| formula | space group | theory | result |
|---|---|---|---|
| Ba$_{3}$Pt$_{2}$Zn$_{2}$As$_{4}$ (barium platinum zinc arsenide) | P-3m1 | r2SCAN+rVV10 | 5p orbital population per Ba atom (occupied states) 6.0; occupied Ba 5p band center relative to the Fermi level -13.22 eV; 5d orbital population per Pt atom (occupied states) 9.2; occupied Pt 5d band center relative to the Fermi level -2.93 eV; 3d orbital population per Zn atom (occupied states) 10; occupied Zn 3d band center relative to the Fermi level -6.94 eV |
| La-Fe-Sn compound LaFe$_{4}$Sn$_{6}$ | I-42m | r2SCAN | 5s orbital population per Sn atom (occupied states) 1.5; occupied Sn 5s band center relative to the Fermi level -7.49 eV; 5p orbital population per Sn atom (occupied states) 2.7; occupied Sn 5p band center relative to the Fermi level -3.24 eV |
| Sr-La-Ir-Ga compound SrLaIr$_{2}$Ga$_{2}$ | P-3m1 | r2SCAN | 4s orbital population per Ga atom (occupied states) 1.3; occupied Ga 4s band center relative to the Fermi level -6.71 eV; 4p orbital population per Ga atom (occupied states) 2.2; occupied Ga 4p band center relative to the Fermi level -2.76 eV |
| Cs$_{3}$Na$_{2}$CuAs$_{2}$ (cesium sodium copper arsenide) | P6$_{3}$/mmc | r2SCAN+rVV10 | 5p orbital population per Cs atom (occupied states) 5.9; band center ε_5p − E$_{VBM}$ of occupied Cs states -9.63 eV; 3d orbital population per Cu atom (occupied states) 9.8; band center ε_3d − E$_{VBM}$ of occupied Cu states -2.04 eV; 4s orbital population per As atom (occupied states) 1.8; band center ε_4s − E$_{VBM}$ of occupied As states -9.27 eV |
| Hf-Co-Zn compound Hf$_{5}$CoZn$_{4}$ | P4/mmm | r2SCAN | 5d orbital population per Hf atom (occupied states) 3.5; occupied Hf 5d band center relative to the Fermi level -2.06 eV; 3d orbital population per Co atom (occupied states) 7.7; occupied Co 3d band center relative to the Fermi level -2.52 eV; 3d orbital population per Zn atom (occupied states) 9.9; occupied Zn 3d band center relative to the Fermi level -7.42 eV |
| PdAuAl | P-62m | r2SCAN | 4d orbital population per Pd atom (occupied states) 9.4; occupied Pd 4d band center relative to the Fermi level -3.45 eV; 5d orbital population per Au atom (occupied states) 9.6; occupied Au 5d band center relative to the Fermi level -5.22 eV; 3p orbital population per Al atom (occupied states) 2.3; occupied Al 3p band center relative to the Fermi level -4.23 eV |
| Ba2 Ge2 O1 Sc2 | I4/mmm | r2SCAN+rVV10 | 5p orbital population per Ba atom (occupied states) 5.9; occupied Ba 5p band center relative to the Fermi level -13.97 eV; 3d orbital population per Sc atom (occupied states) 1.6; occupied Sc 3d band center relative to the Fermi level -2.76 eV; 4s orbital population per Ge atom (occupied states) 1.6; occupied Ge 4s band center relative to the Fermi level -8.01 eV |
| Y-Rh-Ga compound YRh$_{2}$Ga | Fm-3m | r2SCAN | 4p orbital population per Ga atom (occupied states) 2.1; occupied Ga 4p band center relative to the Fermi level -3.51 eV |
| La$_{2}$RhSi (lanthanum rhodium silicide) | Amm2 | r2SCAN | 3p orbital population per Si atom (occupied states) 2.9; occupied Si 3p band center relative to the Fermi level -2.25 eV |
| Hf-Ni-Cu compound Hf$_{2}$Ni$_{5}$Cu$_{2}$ | C2/m | r2SCAN | 5d orbital population per Hf atom (occupied states) 3.2; occupied Hf 5d band center relative to the Fermi level -2.80 eV; 3d orbital population per Ni atom (occupied states) 8.9; occupied Ni 3d band center relative to the Fermi level -1.86 eV; 3d orbital population per Cu atom (occupied states) 9.7; occupied Cu 3d band center relative to the Fermi level -3.56 eV |
| Mn$_{3}$FeS$_{4}$ (manganese iron sulfide) | P-43m | r2SCAN | 3d orbital population per Mn atom (occupied states) 5.4; band center ε_3d − E$_{VBM}$ of occupied Mn states -3.21 eV; 3d orbital population per Fe atom (occupied states) 6.5; band center ε_3d − E$_{VBM}$ of occupied Fe states -3.32 eV; 3p orbital population per S atom (occupied states) 4.9; band center ε_3p − E$_{VBM}$ of occupied S states -3.90 eV |
| Ca$_{2}$Ni$_{4}$Ge$_{3}$ (calcium nickel germanide) | Cmce | r2SCAN | 3d orbital population per Ni atom (occupied states) 9.0; occupied Ni 3d band center relative to the Fermi level -1.95 eV; 4s orbital population per Ge atom (occupied states) 1.5; occupied Ge 4s band center relative to the Fermi level -9.08 eV; 4p orbital population per Ge atom (occupied states) 3.3; occupied Ge 4p band center relative to the Fermi level -3.51 eV |
| RbCdAlF$_{6}$ (rubidium cadmium aluminum fluoride) | Imma | r2SCAN | 2p orbital population per F atom (occupied states) 5.7; band center ε_2p − E$_{VBM}$ of occupied F states -2.06 eV |
| F5 O7 V4 | P1 | r2SCAN+U | 3d orbital population per V atom (occupied states) 2.8; band center ε_3d − E$_{VBM}$ of occupied V states -4.24 eV; 2p orbital population per O atom (occupied states) 4.6; band center ε_2p − E$_{VBM}$ of occupied O states -3.31 eV; 2p orbital population per F atom (occupied states) 5.6; band center ε_2p − E$_{VBM}$ of occupied F states -4.52 eV |
| Zr-Ti-Cu-Ga compound ZrTiCuGa | F-43m | r2SCAN | 4d orbital population per Zr atom (occupied states) 3.3; occupied Zr 4d band center relative to the Fermi level -2.26 eV; 3d orbital population per Ti atom (occupied states) 2.8; occupied Ti 3d band center relative to the Fermi level -1.55 eV; 3d orbital population per Cu atom (occupied states) 9.7; occupied Cu 3d band center relative to the Fermi level -3.34 eV |
| SmAuSb$_{2}$ (samarium gold antimonide) | P4/nmm | r2SCAN+rVV10 | 5d orbital population per Sm atom (occupied states) 2.4; occupied Sm 5d band center relative to the Fermi level -2.79 eV; 5d orbital population per Au atom (occupied states) 9.7; occupied Au 5d band center relative to the Fermi level -4.85 eV; 5s orbital population per Sb atom (occupied states) 1.6; occupied Sb 5s band center relative to the Fermi level -9.52 eV |
| Se2Cl2 | P21/c | r2SCAN+rVV10 | 4p orbital population per Se atom (occupied states) 3.8; 3p orbital population per Cl atom (occupied states) 5.3; band center ε_3p − E$_{VBM}$ of occupied Cl states -2.78 eV |
| dititanium nitride | R-3m | r2SCAN | 3d orbital population per Ti atom (occupied states) 2.7; occupied Ti 3d band center relative to the Fermi level -2.19 eV; 2p orbital population per N atom (occupied states) 4.1; occupied N 2p band center relative to the Fermi level -5.58 eV |
| K$_{4}$MnSc$_{3}$Te$_{8}$ (potassium manganese scandium telluride) | R-3m | r2SCAN+rVV10 | 3p orbital population per K atom (occupied states) 6.0; occupied K 3p band center relative to the Fermi level -14.23 eV; 3d orbital population per Mn atom (occupied states) 5.4; occupied Mn 3d band center relative to the Fermi level -3.39 eV; 3d orbital population per Sc atom (occupied states) 1.6; 5s orbital population per Te atom (occupied states) 1.8 |
| CaAcAl$_{3}$O$_{7}$ (calcium actinium aluminum oxide) | Cmm2 | r2SCAN | 3p orbital population per Al atom (occupied states) 0.7; band center ε_3p − E$_{VBM}$ of occupied Al states -2.92 eV; 6d orbital population per Ac atom (occupied states) 1.0; band center ε_6d − E$_{VBM}$ of occupied Ac states -2.18 eV; 5f orbital population per Ac atom (occupied states) 0.4; band center ε_5f − E$_{VBM}$ of occupied Ac states -1.83 eV |
| BaPt$_{2}$S$_{3}$ (barium platinum sulfide) | P4$_{1}$2$_{1}$2 | r2SCAN | 5p orbital population per Ba atom (occupied states) 6.0; band center ε_5p − E$_{VBM}$ of occupied Ba states -12.70 eV; 5d orbital population per Pt atom (occupied states) 8.7; band center ε_5d − E$_{VBM}$ of occupied Pt states -2.64 eV; 3p orbital population per S atom (occupied states) 4.7; band center ε_3p − E$_{VBM}$ of occupied S states -3.32 eV |
| Bi$_{2}$W$_{2}$O$_{9}$ (bismuth tungsten oxide) | Pbcn | r2SCAN | 6s orbital population per Bi atom (occupied states) 1.8; band center ε_6s − E$_{VBM}$ of occupied Bi states -7.85 eV; 6p orbital population per Bi atom (occupied states) 1.3; band center ε_6p − E$_{VBM}$ of occupied Bi states -3.27 eV; 5d orbital population per W atom (occupied states) 3.1; band center ε_5d − E$_{VBM}$ of occupied W states -4.45 eV |
| Gd-Ni-Sn compound Gd$_{6}$Ni$_{2}$Sn | Immm | r2SCAN | 5d orbital population per Gd atom (occupied states) 2.2; occupied Gd 5d band center relative to the Fermi level -1.63 eV; 4f orbital population per Gd atom (occupied states) 7.0; occupied Gd 4f band center relative to the Fermi level -5.48 eV; 3d orbital population per Ni atom (occupied states) 8.8; occupied Ni 3d band center relative to the Fermi level -2.00 eV |
| AgAuTeSe3 | P21/m | r2SCAN+rVV10 | 5p orbital population per Te atom (occupied states) 4.3; occupied Te 5p band center relative to the Fermi level -3.11 eV; 4p orbital population per Se atom (occupied states) 4.3; occupied Se 4p band center relative to the Fermi level -3.71 eV |
| Sr$_{2}$Ni$_{3}$RhSb$_{4}$ (strontium nickel rhodium antimonide) | P-4m2 | r2SCAN | 3d orbital population per Ni atom (occupied states) 9.0; occupied Ni 3d band center relative to the Fermi level -1.83 eV; 4d orbital population per Rh atom (occupied states) 8.6; occupied Rh 4d band center relative to the Fermi level -2.42 eV; 5s orbital population per Sb atom (occupied states) 1.7; occupied Sb 5s band center relative to the Fermi level -9.91 eV |
| 15R-barium manganite | R-3m | r2SCAN+U | 5p orbital population per Ba atom (occupied states) 5.9; band center ε_5p − E$_{VBM}$ of occupied Ba states -10.48 eV; 3d orbital population per Mn atom (occupied states) 4.8; band center ε_3d − E$_{VBM}$ of occupied Mn states -3.63 eV; 2p orbital population per O atom (occupied states) 5.1; band center ε_2p − E$_{VBM}$ of occupied O states -2.18 eV |
| Zr-Rh-Pt compound Zr$_{6}$Rh$_{5}$Pt | Immm | r2SCAN | 4d orbital population per Zr atom (occupied states) 2.9; occupied Zr 4d band center relative to the Fermi level -3.01 eV; 4d orbital population per Rh atom (occupied states) 8.3; occupied Rh 4d band center relative to the Fermi level -3.19 eV; 5d orbital population per Pt atom (occupied states) 8.9; occupied Pt 5d band center relative to the Fermi level -4.41 eV |
| La$_{2}$Rh$_{4}$CuSb$_{3}$ (lanthanum rhodium copper antimonide) | P-4m2 | r2SCAN | 5d orbital population per La atom (occupied states) 2.1; occupied La 5d band center relative to the Fermi level -2.51 eV; 4f orbital population per La atom (occupied states) 0.2; occupied La 4f band center relative to the Fermi level -1.81 eV; 4d orbital population per Rh atom (occupied states) 8.5; occupied Rh 4d band center relative to the Fermi level -2.59 eV |
| AuBi2Se | R-3m | r2SCAN+rVV10 | 5d orbital population per Au atom (occupied states) 9.6; occupied Au 5d band center relative to the Fermi level -5.04 eV; 6s orbital population per Bi atom (occupied states) 1.9; occupied Bi 6s band center relative to the Fermi level -10.98 eV; 6p orbital population per Bi atom (occupied states) 2.9; occupied Bi 6p band center relative to the Fermi level -3.43 eV |
| AgBiSeF2 | Cmcm | r2SCAN | 4d orbital population per Ag atom (occupied states) 9.8; band center ε_4d − E$_{VBM}$ of occupied Ag states -2.86 eV; 6s orbital population per Bi atom (occupied states) 1.9; band center ε_6s − E$_{VBM}$ of occupied Bi states -9.11 eV; 6p orbital population per Bi atom (occupied states) 1.3; band center ε_6p − E$_{VBM}$ of occupied Bi states -3.77 eV |
| Ti-Rh-Ga compound TiRhGa$_{2}$ | Cmcm | r2SCAN | 3d orbital population per Ti atom (occupied states) 2.8; occupied Ti 3d band center relative to the Fermi level -1.59 eV; 4d orbital population per Rh atom (occupied states) 8.4; occupied Rh 4d band center relative to the Fermi level -2.86 eV; 4s orbital population per Ga atom (occupied states) 1.0; occupied Ga 4s band center relative to the Fermi level -7.12 eV |
| Rb$_{3}$Tl$_{2}$Br$_{9}$ (rubidium thallium bromide) | P-3m1 | r2SCAN+rVV10 | 4p orbital population per Rb atom (occupied states) 6.0; band center ε_4p − E$_{VBM}$ of occupied Rb states -9.38 eV; 6s orbital population per Tl atom (occupied states) 1.1; band center ε_6s − E$_{VBM}$ of occupied Tl states -5.79 eV; 6p orbital population per Tl atom (occupied states) 1.5; 4p orbital population per Br atom (occupied states) 5.4 |